appearance of S⁺ from gaseous WSCl4 under electron impact (co-products: WCl4 + 2 e⁻)
functional: r2SCAN-D4//ωB97X-D3(BJ)
remark: not checked against measurements
Eth (thermochemical, 0 K): 14.64 eV

α-cristobalite SiO2(101) with 4.9 single silanols per nm², etch step (*O)3SiCl + HCl(g) → (*O)2SiCl2 + *OH (HCl breaking the Si-O back bond), 1.63 nm² cell
functional: r2SCAN+rVV10
highest occupied orbital energy of the initial slab on the absolute vacuum scale: -8.23 eV
vacuum-referenced lowest unoccupied eigenvalue of the slab prior to the step: -1.58 eV
change in surface-normal dipole per cell at the TS vs. the pre-reaction surface (outward positive): -0.11 e Å

bond scission of adsorbed CCHO that gives CCO* and H* on ruthenium (10-15)
functional: rev-vdW-DF2
dTS(C-H), breaking bond: 1.59 Å
magnitude of the imaginary vibrational wavenumber at the saddle point, slab kept rigid: 799 cm⁻¹
net atomic Bader charges summed over the adsorbate in the transition state: -1.03 e
ZPE correction to the forward barrier: -0.17 eV

Mo(110), with half a layer of O in threefold hollows (2×1), one impact of a neutral 25 eV Ar atom, incident along the normal, on a line that passes 0.72 Å from O 1.1 Å above the top and 0.97 Å from Mo 0.1 Å below the top, slab at 0 K
functional: r2SCAN molecular dynamics
remark: one trajectory, not a mean
E_kin of the remaining atoms at the final time step (314 fs): 5.98 eV
potential energy change at the end of the simulation (314 fs): 6.92 eV
energy transferred to the surrounding solid, modelled by damping, over the full 314 fs trajectory: 7.52 eV

the reaction CH2C(O)CHC(CH2)O* → CH2C(O)CHC(CH)O* + H* on Rh(111) precovered with 4.0 N per nm², 1.01 nm² cell
functional: rev-vdW-DF2
remark: this method missed its lab check on clean surfaces' barriers
Ea from the adsorbed reactant: 1.26 eV
reverse activation energy relative to the separately adsorbed products: 0.38 eV
transition-state destabilization relative to the clean surface, both energies referenced to the gas (positive = less stable): 0.41 eV

In-Ga-O in the amorphous phase (In:Ga at. ratio 1:1), Ga atom (bonded to 4 O; 3.53 Å from the defect) at an O vacancy holding one H (charge +1; as H on metal; the missing O was bonded to 1 In and 2 Ga; nearest metals Ga at 1.8 Å, Ga at 2.2 Å, In at 2.5 Å, Ga at 2.8 Å and In at 3.6 Å)
functional: r²SCAN
remark: not checked against measurements; a learned potential made the glass; without the cell's charged background, about 0.2 eV higher per unit of positive charge; with the core hole its sign may differ
Ga 1s XPS binding energy shift (initial-state approximation) referenced to the mean of all Ga sites in the defect-free film: -0.03 eV
initial-state gallium 1s core-electron binding energy minus that of the same atom without the defect: -0.05 eV

an extra F atom in amorphous Ti37Al27C36, mean over cells, at the highest saddle of the easiest endless path
functional: r²SCAN
remark: a learned potential made the glass
distance from F to the nearest host atom: 1.77 Å
coordination number of F: 2

Al(111) + 1.2 O/nm² (adsorbed on the bare surface), removal of one surface atom as Al(g), 0.83 nm² cell
functional: r2SCAN+rVV10
remark: not checked against measurements; an upper bound
removal energy of the most easily removed site found, with surface species providing any ligands: 4.80 eV